We ran HISS on O-vacancy defect near the interface of an amorphous ZrO₂ film on amorphous SiO₂ (4.1 Å into the amorphous SiO2 from interface 2, at a site bonded to 2 Si) (remark: one site in one model; shallow levels aren't counted) and found that its stable charge state at the a-ZrO₂ VBM is 2 e and its thermodynamically stable charge state for E_F at the a-ZrO₂ CBM is 0.00 e.
When gaseous P(CF3) (name: (trifluoromethyl)phosphorus) is calculated with G0W0@ωB97X-D3(BJ)//ωB97X-D3(BJ) (remark: not checked against measurements), the electron binding energy of occupied level 7, numbered downward from the highest with degenerate levels taken together is 17.0 eV, the electron binding energy of occupied level 8, numbered downward from the highest with degenerate levels taken together is 17.9 eV, the electron binding energy of occupied level 9, numbered downward from the highest with degenerate levels taken together is 20.3 eV, the electron binding energy of occupied level 10, numbered downward from the highest with degenerate levels taken together is 20.9 eV, the electron binding energy of occupied level 11, numbered downward from the highest with degenerate levels taken together is 21.7 eV and the electron binding energy of occupied level 12, numbered downward from the highest with degenerate levels taken together is 23.9 eV.
When [Ce(C₂H₃O₃)(H₂O)₇]2+ (solvent: water) (dodecahedral, doublet, ligand bound by 1 carboxyl O, protonated at alcohol O; ligand, in any protonation state: glycolate) is calculated with B3LYP-D4/C-PCM with no outer waters, the Ce–O(carboxyl) bond length is 2.448 Å, the minimum Ce–O(H2O) bond distance is 2.561 Å and the greatest cerium–oxygen bond length to an aqua ligand is 2.612 Å.
When one impact of a neutral 15 eV Ar atom on bare germanium (100) with p(2×2) dimer buckling (incident along the normal, aimed at a point 0.1 Å from the highest Ge atom, on a line that passes 0.10 Å from Ge at the top and 1.87 Å from Ge 1.6 Å below the top, slab at 0 K) is calculated with r2SCAN molecular dynamics (remark: not checked against measurements; the slab is thin for this impact; one trajectory, not a mean), the reflected Ar kinetic energy is 0.96 eV, the percentage of initial kinetic energy retained by the reflected argon is 6.4 %, the Ar reflection angle (from the surface normal) is 18 ° and the angle between the incident and final velocities of the scattered Ar is 162 °.
When an N atom (in C2H7NSi; bonded to 2 C and Si; accepting an H bond from O) of the adsorbed product of the step O-H* + O-SiH(NMe2)2* → (O)2SiH(NMe2)* + HNMe2 (earlier: SiH(NMe2)3 binds at O-H and loses NMe2 as HNMe2) on amorphous InGaZnO4 with 6.9 OH per nm² (coverage 0.86 per nm²) is calculated with HSE06 ΔSCF on r2SCAN+rVV10 geometries (remark: not checked against measurements; one small patch, and a learned potential made the glass; the surface is metastable, as it has a lower form; the product may have lower forms), the N 1s core-level shift relative to N bonded to 2 C and Si in gas-phase SiH(NMe2)3 is -0.64 eV.
We ran r2SCAN on an O atom (bonded to 3 In and 1 Zn; 3.00 Å from the defect) at interstitial H (charge +1; as a hydroxyl; nearest metals Ga at 2.6 Å, Zn at 2.6 Å, In at 2.7 Å, In at 2.7 Å and In at 2.7 Å) in amorphous 2:3:1 indium-gallium-zinc oxide (remark: such values missed their lab check; a learned potential made the glass; the structure isn't a minimum in HSE06; includes a lasting rearrangement of the glass) and found that its C_Q (e²qQ/h) of ¹⁷O is -2.01 MHz and its η_Q is 0.70.
When the reaction SiH2Cl2(g) → SiHCl2* + H* (dissociative adsorption) at the two atoms of one dimer (bare Si and bare Si) on otherwise H-covered cubic SiC(001)-2×1 (3C polytype) (1.52 nm² cell) is calculated with HSE06-D3(BJ)//r2SCAN+rVV10 (remark: r2SCAN+rVV10 missed its lab check on barriers; a barrierless path may exist), the transition-state energy relative to the adsorbed state is 0.08 eV, the ΔE‡ measured from the infinitely separated reactants is -0.66 eV, the backward reaction barrier is 2.82 eV and the overall energy barrier (largest rise from any state to a later one) is 0.08 eV.
We ran ωB97M-V/SMD//B3LYP-D4 on the combined attack of HF and H₃O⁺ in water that cleaves the Mo–N bond of the oxidized molybdenum nitride surface model MoO₂(OH)-NHMoO₂OH (3 further explicit waters, etchant at 1 mol/L, its parts already together, a path on which the metal first binds the new group) (remark: this method missed its lab check; the change with temperature is unreliable; the metal has fewer neighbors than in many solids, so may react far more easily than its film; the metal may hold too few waters; ωB97M-V's barriers on metals are below measured ones; forms with a further bridge, which can be much lower, were left out) and found that its free energy of activation ΔG_act (80 °C, max. rise from reactants or any prior minimum) is 36.2 kJ/mol and its log10 of the pseudo-first-order Eyring rate constant per bond in s⁻¹ at 80 °C and 1 mol/L preassociated etchant is 7.5.
We ran one-shot HSE06 on r2SCAN+rVV10 orbitals and geometries on an isolated slab of 6 cation layers cleaved from bulk Fm-3m fluorite CeO₂ parallel to (111) (1×2 cell, bare, doped with 1 Zr for Ce per 102 Å² cell, dopants in the outermost cation layer) (remark: the same calculation in r2SCAN+rVV10 missed its lab check) and found that its segregation energy from the film's middle (negative if favorable) is 0.189 eV per Zr.
We ran r2SCAN on Nb at the Rh Σ3 (112)[11̄0] symmetric tilt GB (fcc) (one solute atom per 0.71 nm²) (remark: only its sign was checked against measurements) and found that its change in ideal work of separation per segregant atom, Rice-Wang thermodynamic model, segregant at its most favourable site on either fracture surface (negative if embrittling) is -0.35 eV and its ΔW_sep (solute at its lowest-energy fracture-surface site) is -0.08 J/m².
We ran PBE0-D3(BJ) on r2SCAN+rVV10 geometries on the reaction Si-C + HCl → Si-Cl + H-C of one molecule with one Si-C bond in amorphous SiOCN with 11 at.% H (Si₄₀O₄₀N₁₈C₁₀H₁₄ model) (at one 1.98 Å bond picked for a low transition state, with the attacked Si bonded to 3 O and 1 C, and the leaving C to 2 H and 2 Si at angles of 101°, 102° and 140° to the bond) (remark: barely checked against measurements; the glass is a bond-switching model; probably about 0.2 eV too low, to judge by coupled cluster on molecules; a higher saddle may lie on the way) and found that its reaction barrier measured from the molecule's most stable state beside the bond is 0.51 eV.
We ran r2SCAN on In on Sn's site next to N on O's site in rutile SnO2 [P42/mnm] (in its lowest form at each charge) (remark: the supercell may bias an open shell's anisotropy; not checked against measurements) and found that its lowest eigenvalue of the elastic dipole tensor in charge state +3, with the Fermi level at the VBM (positive for lattice expansion) is 3.9 eV, its elastic dipole P_mid (intermediate eigenvalue, positive for outward expansion of the crystal), charge +3, E_F = VBM is 17.5 eV and its P_1 in the +3 charge state for E_F = E_v (elastic dipole principal values ordered P_1 ≥ P_2 ≥ P_3, positive for dilatation of the crystal) is 21.2 eV.
When Sc at the Hf position adjacent to H at an interstitial site in monoclinic HfO₂ (charge 0, atom: O with 1 H at 0.99 Å, 2 Hf at 2.16 to 2.24 Å and 1 Sc at 2.19 Å, 1.0 Å from the defect) is calculated with r2SCAN ΔSCF (remark: such values missed their lab check), the ΔE_B(O 1s) relative to the same site in the perfect lattice is 1.91 eV, the O 1s core-level shift with respect to the site-averaged pristine bulk value is 1.67 eV, the O 1s initial-state CLS vs. the equivalent site in defect-free bulk is 1.26 eV and the final-state contribution to the O 1s core-level shift relative to the same site in the perfect crystal is 0.65 eV.
We ran HSE06 on r2SCAN geometries on an O atom (bonded to 3 In; 3.97 Å from the defect) at interstitial H (charge -1; as H on metal; nearest metals Zn at 1.6 Å, In at 2.3 Å, In at 2.6 Å, Zn at 3.7 Å and Ga at 3.7 Å) in amorphous 3:1:1 indium-gallium-zinc oxide (remark: such values missed their lab check; a learned potential made the glass; usually not the lowest form at this charge; includes a lasting rearrangement of the glass) and found that its C_Q (e²qQ/h) of ¹⁷O is 3.44 MHz.
We ran r2SCAN+rVV10 on a Mo atom (in Cl5Mo; bonded to 5 Cl, and to O of the surface) of reacted MoCl5 (turned into Cl5HMoO (with OH from the slab, with no bond to the surface)) on surface-hydroxylated (0001) α-Al₂O₃ (areal density of bridging OH = 15.3 nm⁻²) (coverage 0.73 per nm²) (remark: other products may be lower) and found that its shortest Mo–Cl bond length is 2.28 Å, its maximum Mo–Cl bond length is 2.39 Å, its bond length between adsorbate Mo and surface O is 1.90 Å and its vertical distance above the highest heavy atom of the adsorbate-free surface is 2.8 Å.
We ran PBEsol on the band of the W-C stretch of C bonded to O and W (2 modes per cell) at the reacting site before the step W(CO)5* → W(CO)4* + CO* (earlier: W(CO)6 dissociates at its bond to CO) on clean Ru(0001) (1.0 nm² cell) and found that its mean internuclear distance r of the bonds taking part in the stretch is 2.043 Å.